Simulation summary

r²SCAN gives F_O in amorphous In-Ga-Zn-O (In:Ga:Zn = 3:2:1) (on the oxygen site formerly bound to gallium at 1.87 Å, zinc at 2.04 and 2.09 Å and indium at 2.10 Å) (remark: a learned potential made the glass; not checked against measurements; one site in one model) an O vacancy filling energy relative to ½F2 (q = 0 empty, q = +1 filled, E_F at the CBM, negative if exothermic) of -4.78 eV and an O vacancy filling energy relative to ½F2 (q = +2 empty, q = +1 filled, E_F at the CBM, negative if exothermic) of -4.37 eV.